1. As1 Ca1 Cs4 Na3 Te3 (space group C2/m, no. 12): HSE06+D3 net magnetic moment μ 0.0 μ_B/atom
2. Cd1 Ge2 O5 (space group P-1, no. 2): r²SCAN net magnetic moment μ 0.0 μ_B/atom
3. Cr3 Se5 (space group P2/m, no. 10): r²SCAN net magnetic moment μ 0.0 μ_B/atom
4. K12 Ru1 S30 Ti11 (space group P1, no. 1): r²SCANh net magnetic moment μ 0.0 μ_B/atom
5. Zr2Pb (space group P63/mmc): r²SCAN net magnetic moment μ 0.0 μ_B/atom
6. Hf1 Mn2 O6 (space group P-31m, no. 162): r²SCAN net magnetic moment μ 0.0 μ_B/atom
7. Bi1 H2 Li1 O4 (space group C2/m, no. 12): r²SCAN+rVV10 net magnetic moment μ 0.0 μ_B/atom
8. NiAl3V4O16 (space group P1): r²SCAN+U (remark: the magnetic order is undecided) net magnetic moment μ 0.0 μ_B/atom
9. N27 Th26 (space group Fm-3m, no. 225): r²SCAN net magnetic moment μ 0.0 μ_B/atom
10. Rb1 Te20 Y7 (space group Cmcm, no. 63): GGA-PBEsol net magnetic moment μ 0.0 μ_B/atom
11. Ac3 Ag1 S2 (space group P4/nmm, no. 129): r²SCAN+rVV10 net magnetic moment μ 0.0 μ_B/atom
12. Na3CuNb2Sb2O12 (space group R-3): r²SCAN net magnetic moment μ 0.0 μ_B/atom
13. Ho1 In1 Te2 (space group R-3m, no. 166): r²SCAN+rVV10 (remark: 4f moments left out) net magnetic moment μ 0.0 μ_B/atom
14. S1 Si1 Te1 (space group P21/c, no. 14): HSE06+D3 net magnetic moment μ 0.0 μ_B/atom
15. Sc2MoAl3 (space group R-3m): r²SCAN (remark: the magnetic order is undecided) net magnetic moment μ 0.0 μ_B/atom
16. B1 O1 Sc1 (space group P-3m1, no. 164): r²SCAN net magnetic moment μ 0.0 μ_B/atom
17. TCP (space group R-3, no. 148): r²SCAN net magnetic moment μ 0.0 μ_B/atom
18. Mo4 O17 V2 (space group P-1, no. 2): r²SCAN net magnetic moment μ 0.0 μ_B/atom
19. GaAlC2H6Te2 (space group P2): r²SCAN net magnetic moment μ 0.0 μ_B/atom
20. Cu1 Ge1 Li2 (space group P63/mmc, no. 194): rev-vdW-DF2 net magnetic moment μ 0.0 μ_B/atom
21. CuSe2 (space group Pa-3): r²SCAN net magnetic moment μ 0.0 μ_B/atom
22. Ag4 As8 Bi7 (space group P21/m, no. 11): r²SCAN+rVV10 net magnetic moment μ 0.0 μ_B/atom
23. Cu17 P9 Zn1 (space group I-4m2, no. 119): revTPSS net magnetic moment μ 0.0 μ_B/atom
24. Na6 O9 S2 (space group Fm-3m, no. 225): GGA-PBEsol net magnetic moment μ 0.0 μ_B/atom
25. B6 Hf2 Li1 Mg1 (space group P21/m, no. 11): r²SCAN net magnetic moment μ 0.0 μ_B/atom
26. Ag4 O5 Si1 (space group I-4, no. 82): r²SCAN net magnetic moment μ 0.2 μ_B/atom
27. dibismuth trimolybdenum dodecaoxide (space group Pbcn, no. 60): r²SCAN net magnetic moment μ 0.0 μ_B/atom
28. Ba2 O6 Sc1 W1 (space group R-3m, no. 166): r²SCAN+U net magnetic moment μ 0.0 μ_B/atom
29. rock-salt strontia (space group Fm-3m, no. 225): GGA-PBEsol net magnetic moment μ 0.0 μ_B/atom
30. Bi13 O24 Tm3 (space group P1, no. 1): r²SCAN (remark: 4f moments left out) net magnetic moment μ 0.0 μ_B/atom
31. K4 Na2 O6 (space group Pbca, no. 61): HSE06+D3 net magnetic moment μ 0.0 μ_B/atom
32. F3 N1 Y2 (space group I-42d, no. 122): r²SCAN+rVV10 net magnetic moment μ 0.0 μ_B/atom